First-principles data

HISS run on near-interface N_O in an a-Al2O3/a-InGaZnO4 stack, 0.2 Å into the a-InGaZnO4 from interface 1 (remark: one site in one model; one charge is only metastable; the glass itself may hold the carrier; includes a wider rearrangement of the stack; its depth differs with its charge; the same calculation in HSE06 missed its lab check) finished: ε(+4/+3) − E_VBM, a-InGaZnO4 = 3.87 eV
TASK run on V_O plus 2 N replacing 2 neighboring O, near the a-SiO2/a-InGaZnO4 heterointerface, 1.6 Å into the a-SiO2 from interface 1 (remark: one site in one model; a metastable level in HSE06; includes a wider rearrangement of the stack; the same calculation in HSE06 missed its lab check) finished: ε(+3/+2) − E_VBM, a-InGaZnO4 = 1.29 eV, ε(+2/+1) − E_VBM, a-InGaZnO4 = 0.78 eV